Crystal, Space group, Theory, Result
KTiF3, R-3c, r²SCAN+U, volume 15 Å³ per atom
Ca3PdBr4, "P-3m1, #164", r²SCAN+rVV10, formation energy -1.8 eV per atom